Simulation summary

r²SCAN+rVV10 gives a neutral O monovacancy (VO) (next to 2 Nb) in Ba3MnNb2O9 (P-3m1) (30 atoms per supercell, pure elements as reference) an E_form of 6.59 eV.

HSE06 hybrid DFT predicts that a neutral In monovacancy (VIn) (next to 2 In and 8 La) in La5In3 (C2/c) (32-atom supercell, La-rich conditions) (remark: doubtful: it includes the strain energy of another functional's geometry) has an E_form of 0.76 eV.

DFT-LDA gives a neutral Se monovacancy (VSe) (site 2 of 2) in PbCd3S3Se (Cm) (32 atoms per supercell, pure elements as reference) (remark: doubtful: it includes the strain energy of another functional's geometry) an E_form of 2.13 eV.

r²SCAN-L predicts that a neutral Al-on-Cu antisite (AlCu) in Hf3RhCu2Al3 (P31m) (54 atoms per supercell, pure elements as reference) (remark: doubtful: it includes the strain energy of another functional's geometry) has an E_form of -0.44 eV.

SCAN+rVV10 predicts that a neutral Ge vacancy in Ti10Ge3Si3 (P-62m) (32-atom cell, from the pure elements) (remark: doubtful: it includes the strain energy of another functional's geometry) has an E_form of 4.29 eV.

HSE06 hybrid DFT predicts that a neutral Br monovacancy (VBr) in CsNiBr3 (P6_3/mmc) (30 atoms per supercell, pure elements as reference) (remark: doubtful: it includes the strain energy of another functional's geometry) has an E_form of 2.29 eV.

HSE06 hybrid DFT gives a neutral Ir-on-Ag antisite in Ba2IrAgC (P4/mmm) (30-atom cell, from the pure elements) (remark: doubtful: it includes the strain energy of another functional's geometry) an E_form of 1.22 eV.

SevenNet-0 (machine-learned potential) predicts that a neutral Ti vacancy in TiGeO4 (I41md) (48-atom cell, from the pure elements) has an E_form of 14.50 eV.

PET-MAD-S 1.6 (machine-learned potential) predicts that a neutral Al-on-Ru antisite in RuPt4Cu2Al (P4/mmm) (32-atom cell, from the pure elements) has an E_form of -3.28 eV.

DFT (PBEsol) predicts that a neutral W-on-Cu antisite (WCu) (site 1 of 2) in WPd5Cu4 (P4/mmm) (40 atoms per supercell, pure elements as reference) has an E_form of 0.62 eV.

SevenNet-0 (machine-learned potential) predicts that a neutral Co monovacancy (VCo) in CrRu2Co (P4/mmm) (32 atoms per supercell, pure elements as reference) (remark: doubtful: it relaxed to a cell whose proportions differ from the given one's by over 8%) has an E_form of 1.30 eV.

HSE06 hybrid DFT predicts that a neutral Sb vacancy in Hf6VSb2 (P31m) (27-atom cell, from the pure elements) (remark: doubtful: it includes the strain energy of another functional's geometry) has an E_form of 4.00 eV.